DFT results

At the r2SCAN+rVV10 level, orthorhombic C12H12NaO12Tb in C2221 shows an exfoliation energy E_exf with the layer frozen at its bulk geometry of 244.5 meV Å⁻², an interlayer distance in the bulk crystal of 15.16 angstrom and a shortest interlayer contact distance d_min of 1.59 angstrom. According to r2SCAN+rVV10, orthorhombic KAl2(PO4)2(OH)·4H2O in Pba2 has an exfoliation energy E_exf with the layer frozen at its bulk geometry of 254.6 meV Å⁻², an interlayer distance in the bulk crystal of 5.45 angstrom and a shortest interlayer contact distance d_min of 1.68 angstrom. At the r2SCAN+rVV10 level, orthorhombic LiPdPaS3 in Cmcm shows an exfoliation energy E_exf with the layer frozen at its bulk geometry of 60.9 meV Å⁻², an interlayer distance in the bulk crystal of 6.09 angstrom and a shortest interlayer contact distance d_min of 3.12 angstrom. According to r2SCAN+rVV10, monoclinic AgZnBi in C2/m has an exfoliation energy E_exf with the layer frozen at its bulk geometry of 42.8 meV Å⁻², an interlayer distance in the bulk crystal of 7.20 angstrom and a shortest interlayer contact distance d_min of 3.54 angstrom. At the r2SCAN+rVV10 level, triclinic Na5H29I2O24 in P-1 shows an exfoliation energy E_exf with the layer frozen at its bulk geometry of 42.7 meV Å⁻², an interlayer distance in the bulk crystal of 4.97 angstrom and a shortest interlayer contact distance d_min of 1.74 angstrom. According to r2SCAN+rVV10, triclinic C18H18AuN6NaO2S6 in P-1 has an exfoliation energy E_exf with the layer frozen at its bulk geometry of 16.6 meV Å⁻², an interlayer distance in the bulk crystal of 8.17 angstrom and a shortest interlayer contact distance d_min of 2.67 angstrom. At the r2SCAN+rVV10 level, monoclinic C6H5N2NaO6 in C2 shows an exfoliation energy E_exf with the layer frozen at its bulk geometry of 32.8 meV Å⁻², an interlayer distance in the bulk crystal of 5.67 angstrom and a shortest interlayer contact distance d_min of 2.00 angstrom. At the r2SCAN+rVV10 level, monoclinic Sn4SI6 in C2/m shows an exfoliation energy E_exf with the layer frozen at its bulk geometry of 26.2 meV Å⁻², an interlayer distance in the bulk crystal of 6.34 angstrom and a shortest interlayer contact distance d_min of 3.65 angstrom. According to r2SCAN+rVV10, trigonal TlPbAsF6 in P3 has an exfoliation energy E_exf with the layer frozen at its bulk geometry of 104.2 meV Å⁻², an interlayer distance in the bulk crystal of 3.90 angstrom and a shortest interlayer contact distance d_min of 2.47 angstrom. At the r2SCAN+rVV10 level, monoclinic Ba6RhO2 in C2/m shows an exfoliation energy E_exf with the layer frozen at its bulk geometry of 31.5 meV Å⁻², an interlayer distance in the bulk crystal of 6.56 angstrom and a shortest interlayer contact distance d_min of 4.59 angstrom. At the r2SCAN+rVV10 level, triclinic Zn2(BO3)(OH)·H2O in P1 shows an exfoliation energy E_exf with the layer frozen at its bulk geometry of 134.2 meV Å⁻², an interlayer distance in the bulk crystal of 5.80 angstrom and a shortest interlayer contact distance d_min of 1.67 angstrom. At the r2SCAN+rVV10 level, monoclinic Tl3SnCl7 in Cm shows an exfoliation energy E_exf with the layer frozen at its bulk geometry of 35.5 meV Å⁻², an interlayer distance in the bulk crystal of 6.89 angstrom and a shortest interlayer contact distance d_min of 3.33 angstrom. According to r2SCAN+rVV10, triclinic NaAt·2H2O in P-1 has an exfoliation energy E_exf with the layer frozen at its bulk geometry of 25.8 meV Å⁻², an interlayer distance in the bulk crystal of 6.43 angstrom and a shortest interlayer contact distance d_min of 2.70 angstrom. At the r2SCAN+rVV10 level, orthorhombic RbF·2H2O in Pmc21 shows an exfoliation energy E_exf with the layer frozen at its bulk geometry of 102.8 meV Å⁻², an interlayer distance in the bulk crystal of 5.37 angstrom and a shortest interlayer contact distance d_min of 1.69 angstrom. At the r2SCAN+rVV10 level, NaGa2PaBr8 in P2/m shows an exfoliation energy E_exf with the layer frozen at its bulk geometry of 13.4 meV Å⁻², an interlayer distance in the bulk crystal of 4.95 angstrom and a shortest interlayer contact distance d_min of 3.18 angstrom. According to r2SCAN+rVV10, monoclinic PbGa2ZrCl8 in P2/m has an exfoliation energy E_exf with the layer frozen at its bulk geometry of 13.7 meV Å⁻², an interlayer distance in the bulk crystal of 4.79 angstrom and a shortest interlayer contact distance d_min of 3.14 angstrom. At the r2SCAN+rVV10 level, monoclinic InPS4 in P21/c shows an exfoliation energy E_exf with the layer frozen at its bulk geometry of 17.2 meV Å⁻², an interlayer distance in the bulk crystal of 5.96 angstrom and a shortest interlayer contact distance d_min of 3.51 angstrom. At the r2SCAN+rVV10 level, monoclinic C12H10N2O4SZn in C2/c shows an exfoliation energy E_exf with the layer frozen at its bulk geometry of 59.0 meV Å⁻², an interlayer distance in the bulk crystal of 7.62 angstrom and a shortest interlayer contact distance d_min of 2.08 angstrom. At the r2SCAN+rVV10 level, monoclinic CuScCl4 in C2/c shows an exfoliation energy E_exf with the layer frozen at its bulk geometry of 17.0 meV Å⁻², an interlayer distance in the bulk crystal of 7.47 angstrom and a shortest interlayer contact distance d_min of 3.38 angstrom.